Simulation summary

r²SCAN+rVV10 run on In2SSeTe in Pm (remark: doubtful: it includes the strain energy of another functional's geometry) finished: energy of formation = -0.6 eV per atom
optPBE-vdW run on BaPt₄Sm in F4̄3m finished: net moment = 1.0 μB per atom
DFT (r2SCAN) run on scheelite-type calcium molybdate finished: mean electron mass = 2.73 electron masses
r²SCAN+rVV10 run on LiNbO3-type MgTiO3 in R3c, -1% biaxial strain in the (0001) plane finished: mean electron mass = 1.86 electron masses
hybrid DFT (HSE06) run on infinite-layer NiO₂Y (remark: doubtful) finished: volume = 12 Å³ per atom
DFT (r2SCAN) run on CoNbTa₂Zr₂ in C2/m finished: energy of formation = -0.1 eV per atom
DFT (PBEsol) run on Mg₂S₄Si in P3̄m1 finished: median energy of the optical transitions = 6.723 eV
rigid-ion Morse (force field) run on inverse spinel magnesium orthotitanate in Imma, +3% biaxial strain parallel to (010) finished: energy relative to the unstrained cell = 17.00 meV/atom, mean in-plane stress, positive in tension = 7.882 GPa
hybrid DFT (HSE06) run on LaYScAlO6 in R3, -0.8% biaxial strain in the (0001) plane finished: computed band gap = 6.5 eV
r²SCAN+D3(BJ) run on AgF₆S₁₆Sb in C2/c, under 1.5 GPa finished: lowest optical phonon at the zone centre (negative if imaginary) = 27.01 cm⁻¹
DFT (r2SCAN) run on ordered NiZr₀.₅Ti₀.₅ in C2/m, under 5 GPa finished: lattice constant a = 9.603 Å, lattice constant b = 3.080 Å, lattice constant c = 7.914 Å, density = 7.278 g/cm³, mean distance to the nearest neighbour = 2.511 Å, shortest distance from Zr to its first shell of neighbours = 2.580 Å
HSEsol run on δ-AuSn, +2% biaxial strain parallel to (0001) finished: density of states within about 0.2 eV of the Fermi level = 0.293 states/eV per atom, mean Fermi velocity = 13.07 10⁵ m/s
rVV10 run on C₉H₈BrNO₂ in P1̄, under 6 GPa finished: computed band gap = 1.2 eV
r²SCAN+rVV10 run on SSeSnZn in P6₃mc, -0.5% biaxial strain parallel to (0001) finished: mean electron mass = 0.43 electron masses
Hartree-Fock run on CaNbVO6 in Cm, +4.5% shear strain between [010] and [100] finished: median energy of the optical transitions = 17.75 eV
DFT (r2SCAN) run on TiCuAl in Imma finished: volume = 14 Å³ per atom